DFT results

the gas-phase reaction TiCpCl3 → TiCpCl2 + Cl
functional: PBE0-D3(BJ)
entropy change of the reaction at 298 K and 1 bar: 141 J/(mol K)

exchange reaction SiH$_2$I$_2$(g) + Al(CH$_3$)$_2$Cl(g) → SiHClI$_2$(g) + AlH(CH$_3$)$_2$(g)
functional: ωB97X-D3(BJ)
entropy change of the reaction at 298 K and 1 bar: 4.2 J/(mol K)
ZPE contribution to the enthalpy of reaction: -4.9 kJ mol⁻¹

the gas-phase ligand exchange WH(CH3)5 + SiH4 → WH2(CH3)4 + SiH3CH3
functional: ωB97X-D3(BJ)
entropy change of the reaction at 298 K and 1 bar: 25.3 J/(mol K)
ZPE contribution to the enthalpy of reaction: 1.8 kJ mol⁻¹

the gas-phase ligand exchange MoO2Cl2 + BBr3 → MoO2BrCl + BBr2Cl
functional: ωB97X-D3(BJ)
entropy change of the reaction at 298 K and 1 bar: 14.4 J/(mol K)
ZPE contribution to the enthalpy of reaction: 0.4 kJ mol⁻¹

the gas-phase silylation RuF5 + SiH2Cl2 → Ru(SiHCl2)F4 + HF
functional: ωB97X-D3(BJ)
remark: a species has a lower, rearranged form
entropy change of the reaction at 298 K and 1 bar: -7.5 J/(mol K)
ZPE contribution to the enthalpy of reaction: -2.1 kJ mol⁻¹

the gas-phase oxidative addition Ru(acac)2(CO) + CH3CH2I → Ru(C2H5)(acac)2I(CO), acac: acetylacetonate
functional: ωB97X-D3(BJ)
remark: the path may end in a higher isomer of the product
entropy change of the reaction at 298 K and 1 bar: -190.2 J/(mol K)
ZPE contribution to the enthalpy of reaction: 6.0 kJ mol⁻¹

gas-phase protonolysis of MeCpPtMe3 by CH$_3$SH, giving Pt(CH$_3$S)(CH$_3$)$_3$ and MeCpH, MeCpH: 1-methylcyclopentadiene
functional: ωB97X-D3(BJ)
entropy change of the reaction at 298 K and 1 bar: 22.9 J/(mol K)
ZPE contribution to the enthalpy of reaction: 4.3 kJ mol⁻¹

exchange reaction PtF$_6$(g) + TiCl$_4$(g) → PtClF$_5$(g) + TiCl$_3$F(g)
functional: ωB97X-D3(BJ)
entropy change of the reaction at 298 K and 1 bar: 29.4 J/(mol K)
ZPE contribution to the enthalpy of reaction: -1.5 kJ mol⁻¹

gas-phase silylation reaction NbI$_5$ + SiHCl$_3$ → Nb(SiCl$_3$)I$_4$ + HI
functional: ωB97X-D3(BJ)
entropy change of the reaction at 298 K and 1 bar: -24.6 J/(mol K)
ZPE contribution to the enthalpy of reaction: -7.9 kJ mol⁻¹

gas-phase conversion of RhClF$_2$ to RhF$_3$ via protonolysis by HF with release of HCl
functional: ωB97X-D3(BJ)
entropy change of the reaction at 298 K and 1 bar: 6.3 J/(mol K)
ZPE contribution to the enthalpy of reaction: -5.4 kJ mol⁻¹

gas-phase conversion of WO(CH$_3$O)$_3$Cl to WO(CH$_3$O)$_4$ via protonolysis by CH$_3$OH with release of HCl
functional: ωB97X-D3(BJ)
entropy change of the reaction at 298 K and 1 bar: -32.2 J/(mol K)
ZPE contribution to the enthalpy of reaction: -11.4 kJ mol⁻¹

abstraction Sn(CH$_3$)$_4$(g) + OH(g) → Sn(CH$_2$)(CH$_3$)$_3$(g) + H$_2$O(g)
functional: ωB97X-D3(BJ)
entropy change of the reaction at 298 K and 1 bar: 39.5 J/(mol K)
ZPE contribution to the enthalpy of reaction: -2.9 kJ mol⁻¹

gas-phase reaction MoH2Cp2 + Si(OSiH3)3 → MoHCp2 + SiH(OSiH3)3, second reactant: a molecular model of an E′ centre, which is a threefold Si with an unpaired electron; surface modeled: silica
functional: ωB97X-D3(BJ)
entropy change of the reaction at 298 K and 1 bar: -13.5 J/(mol K)

gas-phase reaction Rh(Me-amd)(C2H4)2 + NH3 → Rh(NH2)(C2H4)2 + HMe-amd, Me-amd: N,N'-dimethylacetamidinato
functional: PBE0-D3(BJ)
remark: not checked against measurements
entropy change of the reaction at 298 K and 1 bar: 35 J/(mol K)

the gas-phase protolysis Ni(tmeda)ClF + HF → Ni(tmeda)F2 + HCl, tmeda: tetramethylethylenediamine
functional: ωB97X-D3(BJ)
entropy change of the reaction at 298 K and 1 bar: 3.0 J/(mol K)
ZPE contribution to the enthalpy of reaction: -6.1 kJ mol⁻¹

vapor-phase abstraction reaction of Ta(CH$_3$)$_3$Cl$_2$ with oxygen atoms producing Ta(CH$_2$)(CH$_3$)$_2$Cl$_2$ and OH
functional: ωB97X-D3(BJ)
entropy change of the reaction at 298 K and 1 bar: 39.3 J/(mol K)
ZPE contribution to the enthalpy of reaction: -12.5 kJ mol⁻¹

gas-phase conversion of In(OH)$_2$F to In(OH)$_3$ via protonolysis by H$_2$O with release of HF
functional: ωB97X-D3(BJ)
entropy change of the reaction at 298 K and 1 bar: -11.4 J/(mol K)
ZPE contribution to the enthalpy of reaction: -2.0 kJ mol⁻¹

exchange reaction WH$_2$Cl$_4$(g) + SiH$_4$(g) → WH$_3$Cl$_3$(g) + SiH$_3$Cl(g)
functional: ωB97X-D3(BJ)
entropy change of the reaction at 298 K and 1 bar: 11.4 J/(mol K)
ZPE contribution to the enthalpy of reaction: 5.8 kJ mol⁻¹

the gas-phase ligand exchange PtH3F3 + BH3 → PtH4F2 + BH2F
functional: ωB97X-D3(BJ)
remark: a species has a lower, rearranged form; a species is a high-lying triplet, not what would really form
entropy change of the reaction at 298 K and 1 bar: 18.3 J/(mol K)
ZPE contribution to the enthalpy of reaction: -3.3 kJ mol⁻¹

gas-phase abstraction Ru(C6H6)(chd) + Br → Ru(cyclo[CH2CHCHCHCHCH])(C6H6) + HBr, chd: 1,3-cyclohexadiene
functional: ωB97X-D3(BJ)
entropy change of the reaction at 298 K and 1 bar: 30.1 J/(mol K)
ZPE contribution to the enthalpy of reaction: -20.2 kJ mol⁻¹

gas-phase protolysis Ti(N(CH3)2)2Cl2 + HCl → Ti(N(CH3)2)Cl3 + HN(CH3)2
functional: ωB97X-D3(BJ)
entropy change of the reaction at 298 K and 1 bar: 21.3 J/(mol K)
ZPE contribution to the enthalpy of reaction: 13.4 kJ mol⁻¹

vapor-phase abstraction reaction of VCl$_4$ with hydrogen atoms producing VCl$_3$ and HCl
functional: ωB97X-D3(BJ)
entropy change of the reaction at 298 K and 1 bar: 52.5 J/(mol K)

gas-phase abstraction Si(CH3)3(N(CH3)2) + F → Si(CH3)3(N(CH2)(CH3)) + HF
functional: ωB97X-D3(BJ)
entropy change of the reaction at 298 K and 1 bar: 25.4 J/(mol K)
ZPE contribution to the enthalpy of reaction: -11.5 kJ mol⁻¹

vapor-phase abstraction reaction of SiH$_2$Cl$_2$ with bromine atoms producing SiHCl$_2$ and HBr
functional: ωB97X-D3(BJ)
entropy change of the reaction at 298 K and 1 bar: 33.3 J/(mol K)
ZPE contribution to the enthalpy of reaction: -8.9 kJ mol⁻¹

the gas-phase silylation Nb(CH3O)5 + SiH4 → Nb(CH3O)4(SiH3) + CH3OH
functional: ωB97X-D3(BJ)
entropy change of the reaction at 298 K and 1 bar: 26.7 J/(mol K)

exchange reaction ScHBr$_2$(g) + SiH$_4$(g) → ScH$_2$Br(g) + SiH$_3$Br(g)
functional: ωB97X-D3(BJ)
entropy change of the reaction at 298 K and 1 bar: 13.5 J/(mol K)
ZPE contribution to the enthalpy of reaction: -4.5 kJ mol⁻¹

gas-phase addition Mo((CH3)3CN)2Cl2 + BCl3 → Mo(BCl2NC(CH3)3)((CH3)3CN)Cl3
functional: ωB97X-D3(BJ)
entropy change of the reaction at 298 K and 1 bar: -188.4 J/(mol K)
ZPE contribution to the enthalpy of reaction: 7.0 kJ mol⁻¹

the gas-phase oxidative addition Cu(hfac) + CH3CH2I → Cu(C2H5)(hfac)I, hfac: hexafluoroacetylacetonate
functional: ωB97X-D3(BJ)
remark: a species has a lower, rearranged form
entropy change of the reaction at 298 K and 1 bar: -173.7 J/(mol K)
ZPE contribution to the enthalpy of reaction: 2.6 kJ mol⁻¹

the gas-phase ligand exchange SiH2I2 + Al(N(CH3)2)3 → SiH2IN(CH3)2 + Al(N(CH3)2)2I
functional: ωB97X-D3(BJ)
entropy change of the reaction at 298 K and 1 bar: 18.2 J/(mol K)
ZPE contribution to the enthalpy of reaction: 3.2 kJ mol⁻¹

vapor-phase conversion of Mo(C$_6$H$_6$)(CO)$_2$ into MoH(C$_6$H$_6$)I(CO)$_2$ via HI oxidative addition
functional: ωB97X-D3(BJ)
remark: the path may end in a higher isomer of the product
entropy change of the reaction at 298 K and 1 bar: -146.8 J/(mol K)
ZPE contribution to the enthalpy of reaction: 11.3 kJ mol⁻¹

gas-phase conversion of WO(NH$_2$)$_3$F to WO(NH$_2$)$_4$ via protonolysis by NH$_3$ with release of HF
functional: ωB97X-D3(BJ)
entropy change of the reaction at 298 K and 1 bar: -2.1 J/(mol K)
ZPE contribution to the enthalpy of reaction: -4.7 kJ mol⁻¹

exchange reaction ZrH$_2$F$_2$(g) + SiH$_4$(g) → ZrH$_3$F(g) + SiH$_3$F(g)
functional: ωB97X-D3(BJ)
entropy change of the reaction at 298 K and 1 bar: 7.5 J/(mol K)
ZPE contribution to the enthalpy of reaction: -1.4 kJ mol⁻¹